Simulation summary

crystal & system & method & remark & result \\
\hline
wurtzite aluminum nitride & carbon interstitial ($\mathrm{C_{i}}$), charge +1, spin 1/2, about Cs symmetry, nucleus: Al with 4 N at 1.86 to 1.90 Å, 4.46 Å from the atom with the most spin, mean of 2 alike & DD-PBE0 on HSE06 geometries & the sign means little, as η is near 1 & ²⁷Al nuclear quadrupole coupling constant (NQCC) -2.53 MHz \\
α-alumina & vacancy on the oxygen sublattice adjacent to carbon substituting for oxygen (VO–CO), charge -1, spin 1/2, about C1 symmetry, nucleus: Al with 5 O at 1.89 to 2.08 Å and 1 C at 1.91 Å, 5.68 Å from the atom with the most spin & PBEsol on HSE06 geometries & - & ²⁷Al nuclear quadrupole coupling constant (NQCC) -11.5 MHz; Voronoi spin population of the atom 0.037 electrons \\